Simulation summary

| Compound | Case | Method | Remark | Length of the new H-Si bond in the product [Å] |
|---|---|---|---|---|
| amorphous Si3N4 surface with 4.3 NH2 nm⁻² and 4.3 NH nm⁻² | reaction C8H18O3P* + H2 → OctPO3H2 + H* at a full inhibitor layer of octylphosphonic acid (bound by OctPO3H2 + NH2* → PC8H18O3* + NH3; 4.3 per nm²), 1.16 nm² of surface per supercell | r²SCAN+rVV10 | its edge-sharing tetrahedra may be unusually reactive; one patch of a glass that a learned potential made; the slab has a lower form | 1.48 |